bond scission in CH$_{3}$CH* yielding CH$_{3}$C* + H* on Si-terminated TiSi(210) (axes chosen so that b < c < a) / RPBE//rev-vdW-DF2 (remark: not checked against measurements) / reaction energy at infinite separation of the adsorbed species: 0.47 eV
bare tungsten(110), reaction [C5H7O2]* + Mo(MeCp)(CO)2(NO) → [C5H7O2]Mo(MeCp)(CO)(NO)* + CO (Mo(MeCp)(CO)2(NO) = dicarbonyl(methylcyclopentadienyl)(nitrosyl)molybdenum) at a full inhibitor layer of acetylacetone (enol) (bound by Hacac → C5H7O2* + ½ H2; 2.7 per nm²), 1.48 nm² supercell / rev-vdW-DF2//r2SCAN+rVV10 (remark: not checked against measurements; the separated products may be too high) / reaction energy including product desorption, relative to the separated reactants: 2.07 eV
amorphous WO3 with 4.1 OH per nm² (a model of tungsten's native oxide), reaction MoOCl4 → MoOCl3* + Cl*, 1.46 nm² cell / r2SCAN+rVV10 (remark: not checked against measurements; one patch of a glass that a learned potential made) / energy change of reaction from isolated reactants to adsorbed products: -1.17 eV
splitting of adsorbed Si$_{3}$H$_{8}$ into adsorbed SiH$_{3}$SiHSiH$_{3}$ and one hydrogen adatom on Si-terminated CoSi$_{2}$(111) with silicon predeposited at an areal density of 16.1 atoms/nm², surface cell area 1.12 nm² / RPBE//rev-vdW-DF2 (remark: not checked against measurements) / reaction energy at infinite separation of the adsorbed species: -0.87 eV
loss of one Cl atom from adsorbed SiCl$_{3}$ to the surface, forming SiCl$_{2}$* and Cl*, on Si-terminated Mo$_{5}$Si$_{3}$(110) / optB88-vdW//rev-vdW-DF2 (remark: not checked against measurements) / reaction energy at infinite separation of the adsorbed species: -0.83 eV
the reaction Al(C2H5)(acac)* → Al(C2H5)* + acac* on Al/Sc-terminated Al3Sc(111), acac: acetylacetonate / rev-vdW-DF2 (remark: this method puts whole depositions too far uphill) / reaction energy at infinite separation of the adsorbed species: 0.10 eV
the reaction Co(Me-amd)2* + H* → Co(Me-amd)* + HMe-amd* on Co/Si-terminated CoSi(100), HMe-amd: N,N'-dimethylacetamidine, Me-amd: N,N'-dimethylacetamidinate / rev-vdW-DF2 (remark: this method puts whole depositions too far uphill) / reaction energy at infinite separation of the adsorbed species: 0.25 eV
loss of one Br atom from adsorbed AlBr$_{3}$ to the surface, forming AlBr$_{2}$* and Br*, on Al-terminated Al$_{3}$Ti(110) / rev-vdW-DF2 (remark: this method puts whole depositions too far uphill) / reaction energy at infinite separation of the adsorbed species: 0.06 eV
bare ruthenium(0001), reaction Ru(EtCp)(dmpd) → C14H19Ru* + H* (by C-H scission; Ru(EtCp)(dmpd) = (2,4-dimethylpentadienyl)(ethylcyclopentadienyl)ruthenium) at a full inhibitor layer of trimethoxy(propyl)silane (bound by Si(nPr)(OMe)3 → SiC6H15O3* + ½ H2; 1.9 per nm²), 1.57 nm² supercell / r2SCAN+rVV10 (remark: not checked against measurements; a product has no bond to the surface, and might desorb) / energy change of reaction from isolated reactants to adsorbed products: 0.53 eV
step in which adsorbed Rh(C₂H₅)Cl₂ and adsorbed H react to give adsorbed RhCl₂ and adsorbed C₂H₆ on Al/Rh-terminated RhAl(110) / RPBE//rev-vdW-DF2 (remark: this method puts whole depositions too far uphill) / reaction energy at infinite separation of the adsorbed species: -0.61 eV
(111) surface of silicon with one F atop every top-layer Si atom, etch step (*Si)2SiF2 + F2(g) → (*Si)SiF3 + *SiF (F2 breaking the Si-Si back bond; once the site has reacted with 1 F2), 1.15 nm² surface cell / ωB97M-V//r2SCAN+rVV10 (remark: not checked against measurements; an adsorbed atom ends beneath the surface; an adsorbed atom starts beneath the surface) / reaction energy relative to the separated reactants, at the most favorable site found: -7.64 eV
otherwise clean Si0.5Ge0.5(001)-2×1, strained to the lattice of Si (−2.0%), reaction H* + H* → H2(g) (recombinative desorption) at the two atoms of one dimer (Si-H and Ge-H), 2.36 nm² cell / r2SCAN+rVV10 (remark: not checked against measurements; one random arrangement of the alloy; other bonds change too; the reference surface relaxed to a lower form; the surface rearranged as it relaxed) / ΔE$_{rxn}$ (separated products): 1.67 eV / ΔE$_{r}$ to the adsorbed product state, prior to desorption: 1.60 eV / energy needed to release the adsorbed product into the gas phase: 0.06 eV